Simulation summary

formula	symmetry	functional	result
AlTi4C3	P63/mmc, hexagonal	anisotropic Eliashberg theory in r2SCAN	Tc (anisotropic Eliashberg, r2SCAN, any SOC correction included) 0.0 K
MnCuKSe3	P21/m, monoclinic	DFT (r2SCAN)	principal plasma energy ratio ħω_p,mid/ħω_p,max 0.68; flat-surface solar absorptance 70 %; light transmittance τv of a layer of thickness 10 nm under daylight illumination 56 %; plasmonic FOM (−Re ε/Im ε) at 633 nm 0.00; reflectivity at 633 nm 25 %; difference in reflectivity between polarization directions at a wavelength of 633 nm 11 points